Computed values

gas-phase ion-pair formation e⁻ + Cu(thd)2 → Cu(thd)⁺ + thd⁻ + e⁻, thd: 2,2,6,6-tetramethyl-3,5-heptanedionato / ωB97M-V//ωB97X-D3(BJ) (remark: not checked against measurements) / 0 K thermochemical threshold energy: 7.95 eV
gas-phase ion-pair formation e⁻ + Si(NH2)(OMe)3 → Si(OMe)3⁺ + NH2⁻ + e⁻ / CCSD(T)//ωB97X-D3(BJ) (remark: not checked against measurements) / 0 K thermochemical threshold energy: 10.26 eV
gas-phase dissociative electron attachment e⁻ + AlMe2(iPr-amd) → AlMe2 + iPr-amd⁻, iPr-amd: N,N'-diisopropylacetamidinato / r2SCAN-D4//ωB97X-D3(BJ) (remark: not checked against measurements) / 0 K thermochemical threshold energy: 3.20 eV
gas-phase dissociative electron attachment e⁻ + Co(acac)(CO) → Co(CO)⁻ + acac, acac: acetylacetonato / PBE0-D3(BJ)//ωB97X-D3(BJ) (remark: not checked against measurements) / 0 K thermochemical threshold energy: 3.73 eV
gas-phase ion-pair formation e⁻ + Si(OH)2(OEt)2 → Si(OH)(OEt)2⁺ + OH⁻ + e⁻ / CCSD(T)//ωB97X-D3(BJ) (remark: not checked against measurements) / 0 K thermochemical threshold energy: 10.20 eV
the gas-phase dissociative electron attachment e⁻ + NiH(dmamp) → Ni(dmamp) + H⁻, dmamp: 1-dimethylamino-2-methyl-2-propoxo / ωB97M-V//ωB97X-D3(BJ) (remark: not checked against measurements) / 0 K thermochemical threshold energy: 2.06 eV
the gas-phase dissociative electron attachment e⁻ + MgCl(NEtMe) → MgCl + NEtMe⁻ / r2SCAN-D4//ωB97X-D3(BJ) (remark: not checked against measurements) / 0 K thermochemical threshold energy: 2.16 eV
gas-phase ion-pair formation e⁻ + BCl2(hmds) → BCl(hmds)⁺ + Cl⁻ + e⁻, hmds: bis(trimethylsilyl)amido / PBE0-D3(BJ)//ωB97X-D3(BJ) (remark: not checked against measurements) / 0 K thermochemical threshold energy: 6.74 eV